DFT results

MACE-MPA-0+D3(BJ) (machine-learned potential) predicts that Ba2LaNbO6 (space group I4/m) has a ΔE_f of -3.2 eV/atom.
PBEsol gives Mg2 Pb2 S1 Se1 Te2 (space group Amm2) a ΔE_f of -0.7 eV/atom.
N12 gives B11 TiAu a ΔE_f of -0.4 eV/atom.
vdW-DF-cx predicts that Mn1 Nb1 Ta1 (space group Imma) has a ΔE_f of 0.0 eV/atom.
LDA+SOC gives Nb1 Rh1 Zr2 (space group P4/mmm) (remark: doubtful: it includes the strain energy of another functional's geometry) a ΔE_f of -0.4 eV/atom.
r²SCAN+D3(BJ) gives wurtzite-derived Mg2PN3 a ΔE_f of -1.2 eV/atom.
r2SCAN gives Br1 I1 Li4 O1 (space group I4mm) a ΔE_f of -1.8 eV/atom.
SevenNet-l3i5 (machine-learned potential) predicts that Mo5 W1 (space group Cmmm) has a ΔE_f of 0.0 eV/atom.
PET-OMat-S (machine-learned potential) gives In2 Rh2 Sn1 (space group P-3m1) a ΔE_f of -0.4 eV/atom.
PBEsol predicts that Ca3 Ge1 O5 (space group P-43m) has a ΔE_f of -2.6 eV/atom.
LDA gives TiCu2Al (space group P4mm) (remark: doubtful: it includes the strain energy of another functional's geometry) a ΔE_f of -0.2 eV/atom.
LDA gives W2MoSi6 (space group C222) a ΔE_f of -0.4 eV/atom.